Simulation summary

According to vdW-DF, As1 B1 K3 P1 (Cc, monoclinic) has an effective mass of electrons of 0.53 m0.